At the HSE06 level, a Mg-for-Si substitution in α-quartz silica [P3221] (charge -1, spin 1/2, about C1 symmetry, nucleus: O with 2 Si at 1.61 to 1.62 Å, 2.58 Å from the atom with the most spin) (remark: HSE06, which gave the structure, may spread the hole too far) shows a l = 1 component of the spin population in the atom's PAW sphere of 0.046 electrons.
At the HSE06 level, the O vacancy complexed with a Mg-for-Hf substitution in baddeleyite-type hafnia (charge +1, spin 1/2, on the O site with 3 Hf at a mean 2.08 Å, about C1 symmetry, nucleus: O with 1 Mg at 2.18 Å and 2 Hf at 2.18 to 2.28 Å, with the most spin) (remark: this charge is never the stable one) shows a l = 1 component of the spin population in the atom's PAW sphere of 0.666 electrons.
At the HSE06 level, a Hf-for-Si substitution in beta-silicon nitride (charge -1, spin 1/2, about Cs symmetry, nucleus: N with 2 Si at 1.65 to 1.68 Å and 1 Hf at 2.00 Å, 2.0 Å from the atom with the most spin, mean of 2 alike) shows a l = 1 component of the spin population in the atom's PAW sphere of 0.005 electrons.
According to HSE06, the Al vacancy complexed with a C-for-Al substitution in α-aluminum oxide (charge +2, spin 2, about C1 symmetry, nucleus: O with 4 Al at 1.87 to 1.99 Å, 6.24 Å from the atom with the most spin) (remark: the ground state is unsure) has a l = 1 component of the spin population in the atom's PAW sphere of 0.117 electrons.